First-principles data

When an O atom (bonded to 1 In and 2 Ga; 3.27 Å from the defect) at interstitial H (charge -1; as a hydroxyl; nearest metals In at 2.5 Å, Ga at 2.7 Å, In at 2.8 Å, In at 2.8 Å and Ga at 2.9 Å) in amorphous InGaO_x (In/Ga = 2/1) is calculated with LAK on r2SCAN geometries (remark: such values missed their lab check; a learned potential made the glass; it may ionize in a larger cell; metals trap two of the electrons, and in HSE06 such forms are almost never as stable as charge +1; includes a lasting rearrangement of the glass), the oxygen-17 quadrupolar coupling C_Q is 5.05 MHz. We ran HSE06 on r2SCAN geometries on an O atom (bonded to 2 Ga; 3.19 Å from the defect) at interstitial H (charge -1; as a hydroxyl; nearest metals Ga at 2.3 Å, Ga at 2.5 Å, Ga at 2.6 Å, Ga at 2.7 Å and Ga at 2.7 Å) in amorphous InGaO_x (In/Ga = 1/5) (remark: such values missed their lab check; a learned potential made the glass; metals trap two of the electrons, and in HSE06 such forms are almost never as stable as charge +1; includes a lasting rearrangement of the glass) and found that its oxygen-17 quadrupolar coupling C_Q is 5.93 MHz. When an O atom (bonded to 1 In and 2 Ga; 3.43 Å from the defect) at an O vacancy (charge 0; the missing O was bonded to 1 In and 2 Ga; nearest metals Ga at 1.5 Å, Ga at 1.7 Å, In at 2.3 Å, In at 3.5 Å and In at 3.6 Å) in amorphous In-Ga oxide (In:Ga = 1:1) is calculated with r2SCAN (remark: such values missed their lab check; a learned potential made the glass), the oxygen-17 quadrupolar coupling C_Q is -5.27 MHz and the asymmetry ηQ of the quadrupole coupling tensor is 0.80. We ran HSE06 on r2SCAN geometries on an O atom (bonded to 2 Ga and 1 Zn at 1.85 to 1.90 Å) (the higher in coupling of 2 such) in amorphous GaZnO_x (Ga/Zn = 2/1) (defect-free, quenched sample 3) (remark: such values missed their lab check; a learned potential made the glass) and found that its oxygen-17 quadrupolar coupling C_Q is 5.98 MHz. We ran LAK on r2SCAN geometries on an O atom (bonded to 1 In and 2 Ga; 3.14 Å from the defect) at an O vacancy holding one H (charge -1; as H on metal; the missing O was bonded to 1 In, 2 Ga and 1 Zn; nearest metals Zn at 1.9 Å, Ga at 1.9 Å, In at 2.5 Å, Ga at 2.9 Å and Ga at 3.1 Å) in InGaZnO₄ in the amorphous state (remark: such values missed their lab check; a learned potential made the glass; it may ionize in a larger cell; metals trap two of the electrons, and in HSE06 such forms are almost never as stable as charge +1; includes a lasting rearrangement of the glass) and found that its oxygen-17 quadrupolar coupling C_Q is 5.32 MHz. We ran HSE06 on r2SCAN geometries on an O atom (bonded to 2 Ga and 1 Zn at 1.82 to 1.94 Å) in amorphous 1:4:1 indium-gallium-zinc oxide (defect-free, quenched sample 6) (remark: such values missed their lab check; a learned potential made the glass) and found that its oxygen-17 quadrupolar coupling C_Q is 5.67 MHz. We ran LAK on r2SCAN geometries on an O atom (neighbours Ga at 1.87 Å (which has 4 O), Ga at 1.93 Å (4 O), Ga at 1.94 Å (5 O); 2.69 Å from the defect) at an O vacancy (charge +2; the missing O was bonded to 1 In, 2 Ga and 1 Zn; nearest metals Zn at 2.2 Å, Ga at 2.3 Å, Ga at 2.3 Å, In at 2.5 Å and Ga at 3.3 Å) in amorphous 2:3:1 indium-gallium-zinc oxide (remark: such values missed their lab check; a learned potential made the glass; includes a lasting rearrangement of the glass) and found that its oxygen-17 quadrupolar coupling C_Q is 5.24 MHz and its asymmetry ηQ of the quadrupole coupling tensor is 0.58. When an O atom (bonded to 3 In and 1 Zn; 3.75 Å from the defect) at two interstitial H from a split H2 (charge 0; as one H on metal and a hydroxyl; the metals nearest to either H are In at 1.8 Å, In at 2.6 Å, In at 2.6 Å, In at 2.6 Å and In at 2.7 Å) in amorphous 4:1:1 indium-gallium-zinc oxide is calculated with LAK on r2SCAN geometries (remark: such values missed their lab check; a learned potential made the glass), the oxygen-17 quadrupolar coupling C_Q is 1.56 MHz. We ran r2SCAN on an O atom (bonded to 1 In, 1 Ga and 1 Zn; 2.72 Å from the defect) at an O vacancy (charge +2; the missing O was bonded to 1 In and 3 Zn; nearest metals Zn at 2.0 Å, Zn at 2.0 Å, In at 2.4 Å, Zn at 2.5 Å and Zn at 2.9 Å) in amorphous 1:3:6 indium-gallium-zinc oxide (remark: such values missed their lab check; a learned potential made the glass) and found that its oxygen-17 quadrupolar coupling C_Q is 4.11 MHz and its asymmetry ηQ of the quadrupole coupling tensor is 0.50. We ran HSE06 on r2SCAN geometries on an O atom (bonded to 2 Ga and 1 Zn at 1.83 to 1.96 Å) in amorphous GaZnO_x (Ga/Zn = 1/1) (defect-free, quenched sample 3) (remark: such values missed their lab check; a learned potential made the glass) and found that its oxygen-17 quadrupolar coupling C_Q is 5.55 MHz. We ran LAK on r2SCAN geometries on an O atom (bonded to 4 Zn; 3.07 Å from the defect) at an O vacancy holding two H (charge 0; as two H on metals; the missing O was bonded to 4 Zn; nearest metals Zn at 1.6 Å, Zn at 1.8 Å, Zn at 2.3 Å, Zn at 2.6 Å and Zn at 3.4 Å) in amorphous Ga-Zn oxide (Ga:Zn = 1:2) (remark: such values missed their lab check; a learned potential made the glass; the sign means little, as η is near 1) and found that its oxygen-17 quadrupolar coupling C_Q is -1.49 MHz. When an O atom (bonded to 3 In and 1 Zn at 1.94 to 2.23 Å) in amorphous InZnO_x (In/Zn = 2/1) (defect-free, quenched sample 5) is calculated with HSE06 on r2SCAN geometries (remark: such values missed their lab check; a learned potential made the glass), the oxygen-17 quadrupolar coupling C_Q is -1.54 MHz.